| Compound | System | Functional | Remark | Result |
|---|---|---|---|---|
| gas-phase reaction B(tBu)3 → B(tBu)2 + tBu | - | CCSD(T)//PBE0-D3(BJ) | not checked against measurements | DH_298 (bond dissociation enthalpy) 317.9 kJ mol⁻¹ |
| gas-phase reaction ScCp2(hmds) → ScCp2 + hmds | hmds: bis(trimethylsilyl)amido | ωB97M-V//PBE0-D3(BJ) | not checked against measurements | DH_298 (bond dissociation enthalpy) 413.1 kJ mol⁻¹; Gibbs free energy of reaction at 298 K and 1 bar 340 kJ mol⁻¹; Gibbs free energy of reaction at 500 K and 1 bar 291 kJ mol⁻¹; Gibbs free energy of reaction at 700 K and 1 bar 243 kJ mol⁻¹ |
| gas-phase reaction WCl5(NEtMe) → WCl5 + NEtMe | - | CCSD(T)//PBE0-D3(BJ) | not checked against measurements; spin-orbit coupling is treated only roughly | DH_298 (bond dissociation enthalpy) 223.1 kJ mol⁻¹ |
| the gas-phase reaction WCl3(NH2)3 → WCl2(NH2)3 + Cl | - | ωB97M(2)//PBE0-D3(BJ) | - | DH_298 (bond dissociation enthalpy) 235.3 kJ mol⁻¹ |
| gas-phase reaction CoCp(C2H4)2 → Co(C2H4)2 + Cp | - | r²SCAN-D4//PBE0-D3(BJ) | not checked against measurements | DH_298 (bond dissociation enthalpy) 293.8 kJ mol⁻¹ |
| gas-phase reaction NbF4(NiPr2) → NbF4 + NiPr2 | - | CCSD(T)//PBE0-D3(BJ) | not checked against measurements | DH_298 (bond dissociation enthalpy) 315.4 kJ mol⁻¹ |
| gas-phase reaction Ti(CF3)(NMe2)3 → Ti(NMe2)3 + CF3 | - | ωB97M-V//PBE0-D3(BJ) | - | DH_298 (bond dissociation enthalpy) 301.4 kJ mol⁻¹; Gibbs free energy of reaction at 298 K and 1 bar 246 kJ mol⁻¹; Gibbs free energy of reaction at 500 K and 1 bar 207 kJ mol⁻¹; Gibbs free energy of reaction at 700 K and 1 bar 170 kJ mol⁻¹ |
| gas-phase reaction SiMe3I → SiMe3 + I | - | ωB97M(2)//PBE0-D3(BJ) | - | DH_298 (bond dissociation enthalpy) 345.3 kJ mol⁻¹ |
| the gas-phase reaction Sn(NMe2)3(OH) → Sn(NMe2)2(OH) + NMe2 | - | ωB97M(2)//PBE0-D3(BJ) | not checked against measurements | DH_298 (bond dissociation enthalpy) 244.4 kJ mol⁻¹ |
| gas-phase reaction CrO2(OtBu)2 → CrO2(OtBu) + OtBu | - | ωB97M-V//PBE0-D3(BJ) | not checked against measurements; unsure, as CCSD(T) disagrees | DH_298 (bond dissociation enthalpy) 282.1 kJ mol⁻¹; Gibbs free energy of reaction at 298 K and 1 bar 216 kJ mol⁻¹; Gibbs free energy of reaction at 500 K and 1 bar 170 kJ mol⁻¹; Gibbs free energy of reaction at 700 K and 1 bar 124 kJ mol⁻¹ |
| gas-phase reaction Ge(NCO)4 → Ge(NCO)3 + NCO | - | ωB97M-V//PBE0-D3(BJ) | not checked against measurements | DH_298 (bond dissociation enthalpy) 397.0 kJ mol⁻¹; Gibbs free energy of reaction at 298 K and 1 bar 343 kJ mol⁻¹; Gibbs free energy of reaction at 500 K and 1 bar 303 kJ mol⁻¹; Gibbs free energy of reaction at 700 K and 1 bar 264 kJ mol⁻¹ |
| gas-phase reaction LaCl3(NH3) → LaCl3 + NH3 | - | CCSD(T)//PBE0-D3(BJ) | not checked against measurements | DH_298 (bond dissociation enthalpy) 119.4 kJ mol⁻¹ |